Simulation summary

Crystal & Symmetry & Theory & Remark & K/μ & Speed of sound (longitudinal) [km s⁻¹] & Transverse sound velocity [km s⁻¹] & Average elastic wave velocity v_m [km s⁻¹] & T_Debye [K] & Amorphous limit of the lattice thermal conductivity [W/m·K] \\
\hline
LaRhPdGa2 & P4/nmm & r2SCAN meta-GGA & metallic, and in good metals electrons carry most of the heat & 3.34 & 4.38 & 2.02 & 2.28 & 254 & 0.65 \\